First-principles data

[DFT-PBEsol] (101) surface of α-cristobalite SiO2 with 4.9 Q³ silanols/nm², band of the O-H stretch of hydrogen-bonded OH bonded to Si (one mode per cell) at the reacting site after the step O-H* + Hf(MeCp)2Me(OMe) → O-Hf(MeCp)Me(OMe)* + MeCpH, cell area 1.6 nm² (remark: the product may have lower forms): average length of the stretching bonds = 1.010 Å
[r2SCAN molecular dynamics] a-HfO2, initially bare, with O swapped for 2 F at 7.5 nm⁻², recoil ejection of HfF5 from the surface, HfF5 with its shared ligands kicked outward normal to the surface, its Hf bonded to 2 surface F atoms and its F atoms making 4 bonds to surface Hf, Hf 1.82 Å under the uppermost atom, 1.19 nm², 0 K, one run at 16.5 eV recoil (remark: may be off, as the trajectory didn't conserve energy well; a learned potential made the glass): HfF5 kinetic energy perpendicular to the surface at 15.78 fs = 14.34 eV, HfF5 kinetic energy perpendicular to the surface at 31.91 fs = 11.34 eV, HfF5 kinetic energy perpendicular to the surface at 50.57 fs = 9.06 eV, HfF5 kinetic energy perpendicular to the surface at 73.06 fs = 7.56 eV, HfF5 kinetic energy perpendicular to the surface at 95.57 fs = 6.47 eV, HfF5 kinetic energy perpendicular to the surface at 118.37 fs = 5.78 eV